α-cristobalite SiO2(101) with 4.9 single silanols per nm², etch step (*O)3SiCl + HCl(g) + H2O(g) → (*O)2SiCl2 + *OH + H2O(g) (HCl breaking the Si-O back bond, with H2O as the proton's relay), 1.63 nm² cell
functional: HSE06-D3(BJ)//r²SCAN+rVV10 with a CCSD(T) cluster correction
remark: not checked against measurements; a proton is already shared or passed in the adsorbed state
E_coads (both molecules before reaction, negative when bound): -1.10 eV

β-Si₃N₄(0001) with surface Si-H and NH densities of 6.0 and 6.0 nm⁻², etch step (*N)2(*NH)SiH + HF(g) + H2O(g) → (*N)(*NH)SiHF + *NH + H2O(g) (HF breaking the Si-N back bond (to *N), with H2O as the proton's relay), in-plane cell area of 1.50 nm²
functional: HSE06-D3(BJ)//r²SCAN+rVV10 with a CCSD(T) cluster correction
remark: not checked against measurements
E_coads (both molecules before reaction, negative when bound): -0.85 eV
E(separated products) − E(separated reactants): 0.07 eV
energy change on forming the adsorbed products from the separated reactants: -0.21 eV